Formula	Symmetry	Case	Method	Result
monoclinic Li2Ba2ThS5	#12	-	HSE06	volume per atom 25.0 A^3/atom
monoclinic Fe5Pd7	#12	(100) face, 13.2 Å thin film	r2SCAN+rVV10	magnetic moment per atom 1.52 μB/atom
tetragonal Sr2AuSb	#123	neutral Au-on-Sr antisite, vs. pure elements, 32 atoms/cell	PBEsol	formation enthalpy 2.33 eV
orthorhombic AuAsTe	#29	-	r2SCAN+D3(BJ)	lattice constant a 6.046 angstrom; b-axis length 8.236 angstrom; c 6.198 angstrom
ScPtGa	Pnma	(010) surface, 8.7 Å film	HISS+SOC	density of electronic states g(E) within roughly 0.2 eV on either side of the Fermi level 0.385 states/eV per atom
orthorhombic MgNiIn	#62	(100) face, 17.0 Å thin film	r2SCAN	average nearest-neighbor distance 2.550 angstrom; distance between the top and bottom atomic planes of the slab 15.26 angstrom; shortest interatomic contact 2.466 angstrom
tetragonal ScRuIn	#107	(110) face, 7.1 Å thin film	r2SCAN+D3(BJ)	calculated band-gap energy 0.00 eV
In2Te3	P1	Sn substituting for In (4-fold site), 1 in 14	HSE06+D3(BJ)	substitution energy 0.53 eV